[r2SCAN+rVV10] α-cristobalite SiO2(101) surface with 4.9 single silanol groups per nm², band of the bend of OH bonded to Si (mixed with the motion of the slab's own bonds; Si-O stretch of OH bonded to Si; 4 modes per cell) at the reacting site before the step O-H* + HfCp(NMe2)3 → O-Hf(C5H5)(NMe2)2* + HNMe2, slab model with a cell area of 1.6 nm²: share of the assigned vibration in the band = 53 %
[HSE06 hybrid DFT] diamond cubic Si in Fd-3m, C on Si's site next to interstitial C, in its lowest form at each charge (remark: the spin is unsure): charge-state transition level (-/0) referenced to the VBM = 1.09 eV, pressure coefficient of ε(0/-1) − E_V = -13 meV/GPa, d(E_C − E_T)/dp, 0/-1 level = -5 meV/GPa
[DD-PBE0 on HSE06 geometries] InGaZnO4 in P2/m, monoclinic, Os at the Ga position (Os_{Ga}), Ga and Zn ordered in rows, charge +3, spin 1, about Cs symmetry, nucleus: In with 6 O at 2.14 to 2.39 Å, 3.72 Å from the atom with the most spin: C_Q(¹¹⁵In) = 239 MHz, Voronoi atomic spin population ρ = 0.003 electrons
[optB88-vdW//r2SCAN+rVV10] amorphous HfO2 with 6.7 OH/nm², reaction O-[C3H9Si]* + Hf(OtBu)4 → O-Hf(OtBu)3* + [C3H9Si]OtBu (Hf(OtBu)4 = tetrakis(tert-butoxo)hafnium) at a full inhibitor layer of (dimethylamino)trimethylsilane (bound by SiMe3(NMe2) + H* → SiC3H9* + C2H7N; 2.5 per nm²), 1.19 nm² periodic slab model (remark: not checked against measurements; one patch of a glass that a learned potential made): TS energy relative to separated reactants = 0.65 eV, energy change of reaction from isolated reactants to adsorbed products = -0.87 eV, reaction energy including product desorption, relative to the separated reactants = -0.59 eV
[rev-vdW-DF2//r2SCAN+rVV10] C2H5SH adsorbed on the clean InP(110) surface, molecular adsorption, coverage 0.68 nm⁻² (remark: the same calculation in r2SCAN+rVV10 missed its lab check): adsorption energy (negative if bound) = -0.92 eV
[RPBE//rev-vdW-DF2] Mo(ads) on Mo(110) (I precoverage: 6.2 atoms per nm²), periodic surface cell of 1.12 square nanometres (remark: the same calculation in rev-vdW-DF2 missed its lab check on clean surfaces): E_form relative to bulk Mo = 1.14 eV, adsorption energy difference from the bare surface (positive if weaker) = 0.14 eV
[r2SCAN meta-GGA] amorphous In-Zn-O with In:Zn = 1:5, O atom (bonded to 1 In and 3 Zn; 3.25 Å from the defect) at an O vacancy (charge +2; the missing O was bonded to 3 In and 2 Zn; nearest metals In at 2.5 Å, In at 2.5 Å, Zn at 2.5 Å, In at 2.6 Å and Zn at 2.7 Å) (remark: not checked against measurements; a learned potential made the glass; without the cell's charged background, about 0.2 eV higher per unit of positive charge; with the core hole its sign may differ): initial-state O 1s core-level binding energy shift relative to the O average in the defect-free film = -0.12 eV, initial-state contribution to the O 1s binding energy shift, referenced to the same atom with no defect present = 0.11 eV
[r2SCAN-D4/SMD//B3LYP-D4] the aqueous cleavage of the Si-N bond of Si(OH)2-NH in the ring Si(OH)2NH(SiH2NH)2 (a cluster model of silicon nitride) by acid hydrolysis with H3O⁺, 3 further explicit waters, etchant at 1 mol/L, an alternative to the lowest path found, associative path (remark: this method missed its lab check; ωB97M-V's Si-N barriers are far below those from measured etch rates): free energy of activation ΔG_act (25 °C, max. rise from reactants or any prior minimum) = 36.2 kJ/mol
[ωB97X-D3(BJ)] gaseous WO2(OH)(OtBu)⁻, doublet, anion of: (tert-butoxo)(hydroxo)dioxotungsten: spin population (Hirshfeld) of the hydroxido ligand = 0.06, Hirshfeld-integrated spin density ρ_s on the tert-butoxide group = 0.10
[rev-vdW-DF2] the reaction RuO(dmpd)* → Ru(dmpd)* + O* on Ru(0001), dmpd: 2,4-dimethylpentadienyl (remark: this method puts whole depositions too far uphill): reaction energy with each species adsorbed separately = -0.22 eV
[HSE06 on r2SCAN geometries] a-InGaZnO (In:Ga:Zn = 5:1:6), In atom (bonded to 6 O at 2.10 to 2.25 Å), quenched, defect-free, sample ID 2 (remark: such values missed their lab check, which had only other elements; a learned potential made the glass): quadrupole coupling constant C_Q of ¹¹⁵In = 163 MHz
[RPBE ΔSCF on r2SCAN+rVV10 geometries] uncovered (111) face of rhodium, Nb atom (bonded to 5 Cl, and to 3 Rh of the surface) of intact adsorbed NbCl5, adsorbate coverage of 1.01 per nm² (remark: not checked against measurements; at best metastable, as a reacted form is lower; less sure for a transition metal in a compound): ΔBE(Nb 3d5/2) vs. Nb bonded to 5 Cl in gas-phase NbCl5, after adding the work function Φ of the adsorbate-free surface = -4.78 eV